## a (110) superlattice of perovskite SrTiO3 and BaZrO3, 3 and 1 cation planes in turn, stress-free
LDA results
remark: not checked against measurements
relative energy ΔE referenced to 0.75 perovskite SrTiO₃ and 0.25 perovskite BaZrO₃: 130.9 meV per formula unit